At the r2SCAN level, Y3RhIr2Al2Sn in Amm2, no. 38 shows an unscreened plasma frequency of 3.39 eV, an RMS Fermi velocity of 3.95 ×10⁵ m/s, a product of resistivity and mean free path of 17.9 ×10⁻¹⁶ Ω m², a minimum plasma energy ħω_p of 2.31 eV, a maximum plasma frequency of 4.79 eV and a ρλ along the most favorable axis of 8.89 ×10⁻¹⁶ Ω m².

According to r2SCAN, PtCu3 in Pm-3m, no. 221 has an unscreened plasma frequency of 6.76 eV, an RMS Fermi velocity of 7.42 ×10⁵ m/s and a product of resistivity and mean free path of 8.90 ×10⁻¹⁶ Ω m².

At the r2SCAN level, Ta2FeCo in Amm2, no. 38 shows an unscreened plasma frequency of 4.09 eV, an RMS Fermi velocity of 3.65 ×10⁵ m/s, a product of resistivity and mean free path of 11.9 ×10⁻¹⁶ Ω m², a minimum plasma energy ħω_p of 2.89 eV, a maximum plasma frequency of 4.97 eV and a ρλ along the most favorable axis of 8.08 ×10⁻¹⁶ Ω m².

According to r2SCAN, ZrNi9Zn2 in R-3m has an unscreened plasma frequency of 3.32 eV, an RMS Fermi velocity of 2.49 ×10⁵ m/s, a product of resistivity and mean free path of 13.5 ×10⁻¹⁶ Ω m², a minimum plasma energy ħω_p of 2.93 eV, a maximum plasma frequency of 3.49 eV and a ρλ along the most favorable axis of 13.0 ×10⁻¹⁶ Ω m².

At the r2SCAN level, Ni6ZnAl8 in R-3, no. 148 shows an unscreened plasma frequency of 4.95 eV, an RMS Fermi velocity of 6.91 ×10⁵ m/s, a product of resistivity and mean free path of 14.7 ×10⁻¹⁶ Ω m², a minimum plasma energy ħω_p of 4.28 eV, a maximum plasma frequency of 5.26 eV and a ρλ along the most favorable axis of 13.1 ×10⁻¹⁶ Ω m².

According to r2SCAN+rVV10, HgAsP in Cm, no. 8 has an unscreened plasma frequency of 2.51 eV, an RMS Fermi velocity of 5.84 ×10⁵ m/s, a product of resistivity and mean free path of 49.3 ×10⁻¹⁶ Ω m², a minimum plasma energy ħω_p of 1.93 eV, a maximum plasma frequency of 3.37 eV and a ρλ along the most favorable axis of 30.1 ×10⁻¹⁶ Ω m².

According to r2SCAN, Th2RhB10 in Pbam has an unscreened plasma frequency of 3.45 eV, an RMS Fermi velocity of 5.34 ×10⁵ m/s, a product of resistivity and mean free path of 23.0 ×10⁻¹⁶ Ω m², a minimum plasma energy ħω_p of 2.73 eV, a maximum plasma frequency of 4.16 eV and a ρλ along the most favorable axis of 16.3 ×10⁻¹⁶ Ω m².

At the r2SCAN level, Ru5GaGe4 in P4/mmm shows an unscreened plasma frequency of 5.86 eV, an RMS Fermi velocity of 8.96 ×10⁵ m/s, a product of resistivity and mean free path of 13.3 ×10⁻¹⁶ Ω m², a minimum plasma energy ħω_p of 5.09 eV, a maximum plasma frequency of 6.21 eV and a ρλ along the most favorable axis of 11.9 ×10⁻¹⁶ Ω m².